Computed values

Formula, Space group, System, Theory, Remark, Result
ordered Sn0.5Si0.5O2, P21/c, -, DFT (PBE), doubtful, hole mass (harmonic mean over directions) 1.850 m_e
ordered Cd0.5Zn0.5Te, P-4m2, -, DFT (r2SCAN), without LO-TO splitting, highest zone-center phonon frequency 169 cm⁻¹
HfVN2 (hafnium vanadium nitride), P4/mmm, -2.4% strain applied along the [100] axis, DFT (PBE), not the ground state, lattice constant c 4.399 Å; density 10.24 g/cm³; mean distance to the nearest neighbour 2.179 Å; shortest distance from V to its first shell of neighbours 2.179 Å; longest distance from V to its first shell of neighbours 2.199 Å; mean transverse strain 0.620 %
VWN2, Imm2, -, DFT (PBE), -, longest distance from V to its first shell of neighbours 2.143 Å
CdSnO2 (cadmium tin oxide), P4mm, at 4.5 gigapascals, TASK, -, mean electron effective mass 0.35 electron masses
intermetallic NbW, Pm-3m, -, DFT (r2SCAN), doubtful: it includes the strain energy of another functional's geometry, energy relative to the Cmme structure 7.41 meV/atom
Ru2Al3, I4/mmm, -, DFT (PBE), -, lattice constant a 3.103 Å; lattice constant c 14.34 Å; density 6.807 g/cm³; mean distance to the nearest neighbour 2.558 Å
Ta2Nb2CN3, I4/mmm, -, DFT (LDA), -, density of states within about 0.2 eV of the Fermi level 0.471 states/eV per atom
Zr6AlSiC4, P-6m2, -, PET-MAD-S 1.6 (machine-learned potential), -, formation energy -0.92 eV per atom
RbCuMnN2, P-4m2, at 4.5 GPa, DFT (PBE), -, volume 15.7 Å³ per atom
titanium diselenide, -, freestanding sheet, DFT (PBEsol), -, density of states within about 0.2 eV of the Fermi level 0.336 states/eV per atom
ilmenite-type sodium bismuthate, -, +1.8% shear deformation between [11-20] and [1-100], PBE+D3, -, mean electron effective mass 0.35 electron masses
Y2ScNbO7 (yttrium scandium niobium oxide), Cm, (010) in-plane biaxial strain of +2.4%, DFT (PBE), -, volume 16.3 Å³ per atom
CeFeIrP2, I-4m2, -, PET-OMat-S (machine-learned potential), -, lowest optical phonon at the zone centre (negative if imaginary) 110.5 cm⁻¹
TiVO4, I-4m2, started as I-4m2, DFT (r2SCAN), -, net magnetic moment 0.17 μB per atom
Al3PAs2, Imm2, -, DFT (LDA), doubtful, mean electron effective mass 0.31 electron masses
ordered Si3.5Ge0.5C3, R3m, at 2 gigapascals, rev-vdW-DF2, -, volume 11.7 Å³ per atom
Sn2Ge2SeSTe2, Pm, +3% biaxial strain in the (001) plane, DFT (LDA), doubtful, energy relative to the unstrained cell 7.783 meV/atom
nickel oxide, -, freestanding sheet, DFT (PBE), -, lowest optical phonon at the zone centre (negative if imaginary) 237.7 cm⁻¹
LiBiBr4 (lithium bismuth bromide), -, freestanding sheet, DFT (LDA), doubtful, hole mass (harmonic mean over directions) 1.262 m_e
intermetallic Fe5Co3, Im-3m, -, AM05, -, density of states within about 0.2 eV of the Fermi level 0.445 states/eV per atom; spin polarisation near the Fermi level -26.20 %; largest spin moment on one atom 2.690 μB
YLuO3 (yttrium lutetium oxide), P63/mmc, -, PET-MAD-S 1.6 (machine-learned potential), -, volume 14.6 Å³ per atom
LaLi2GaO4, C2/m, at 10 GPa, PBE0@PBE, -, theoretical smallest direct gap 5.090 eV
ordered Sc0.25In0.25Al0.5N, I-4, +2.4% strain applied along the [001] axis, DFT (PBEsol), -, theoretical band gap 2.47 eV